the surface reaction CH3NH2_ads → CH2NH2_ads + H_ads on single-crystal Ru(10-11) was studied in harmonic transition-state theory on rev-vdW-DF2 (remark: this method missed its lab check on barriers), where its log10 of the forward rate coefficient in s⁻¹ at 200 °C equals 7.4, its log10 of the forward rate coefficient in s⁻¹ at 300 °C equals 8.2, its log10 of the forward rate coefficient in s⁻¹ at 400 °C equals 8.8, its base-10 logarithm of the per-site reverse rate constant in s⁻¹ at 300 °C and unit coverages equals 4.5 and its log10 of the fraction of gas-phase collisions with the surface that lead to reaction at 300 °C equals 0.0.

the reaction MoH2Cp2* + H* → MoHCp2* + H2* on Mo(111) was studied in harmonic transition-state theory on RPBE//rev-vdW-DF2 (remark: the barrier may be far too high, as the path may not begin at the reactant's lowest pose), where its log10 k_fwd (s⁻¹ per site, unit coverages) at 200 °C equals -0.1, its log10 k_fwd (s⁻¹ per site, unit coverages) at 300 °C equals 2.2, its log10 k_fwd (s⁻¹ per site, unit coverages) at 400 °C equals 3.9 and its base-10 logarithm of the per-site reverse rate constant in s⁻¹ at 300 °C and unit coverages equals -4.7.